DFT results

Task: estimate the HSE06 hybrid DFT result for zirconium-site lithium in monoclinic zirconium oxide [No. 14] (charge -2, spin 1/2, about C1 symmetry, nucleus: Zr with 7 O at 2.05 to 2.25 Å, 2.23 Å from the atom with the most spin) (remark: this charge is never the stable one; the isotropic part lacks core polarization).
Answer: axial ⁹¹Zr hyperfine coupling b (A∥ = a + 2b) 0.56 MHz

Task: estimate the HSE06 hybrid DFT result for the carbon-aluminum pair (C_O–Al_Zr) in hafnium zirconate (HfZrO4) [No. 7] (polar orthorhombic phase, Hf and Zr in alternate (001) planes, charge 0, spin 1/2, on the O site with 1 Hf and 2 Zr at a mean 2.11 Å, about C1 symmetry, nucleus: Zr with 7 O at 2.11 to 2.29 Å, 3.09 Å from the atom with the most spin) (remark: the isotropic part lacks core polarization).
Answer: axial ⁹¹Zr hyperfine coupling b (A∥ = a + 2b) -1.22 MHz